r2SCAN+SOC gives SrCaAu<sub>2</sub>Sb<sub>2</sub> (space group Cm) a volume of 27 Å^3/atom.